First-principles data

Task: estimate the PBE0 result for Li₂O (lithium oxide) (space group Pnma).
Answer: calculated direct band gap 8.237 eV

Task: estimate the HSE result for Sc₂Si₂S₇ (space group C2/m).
Answer: calculated direct band gap 2.809 eV

Task: estimate the HSE result for NaPtPS4 (space group I4/mcm).
Answer: calculated direct band gap 2.880 eV

Task: estimate the LDA result for AgZn₃InSe₅ (silver zinc indium selenide) (space group P1) (lattice parameters set to AgZn₃InS₅ values) (remark: doubtful: a control may not isolate what it is meant to, or may not be quite as described).
Answer: calculated direct band gap 0.945 eV

Q: What does HSE give for Sb₃AsNb₄O₁₆ (space group P1)?
A: The calculated direct band gap is 3.523 eV and the hole eff. mass (directional harmonic avg.) is 1.708 m_0.

Task: estimate the r2SCAN+D3(BJ)-ATM result for Ba2LaBiO6 (space group C2/m).
Answer: calculated direct band gap 2.764 eV
As measured, Ba2LaBiO6 (C2/m) has an optical gap of 1.77 eV (monoclinic double perovskite, powder, diffuse reflectance).

Q: What does MN15-L give for In2AlP2As (space group I-4m2) (-1.6% biaxial strain in the (001) plane)?
A: The calculated direct band gap is 1.658 eV.

Q: What does DD-RSH-CAM give for Cd₃Mg₄S₆Se (space group R3m)?
A: The calculated direct band gap is 3.693 eV.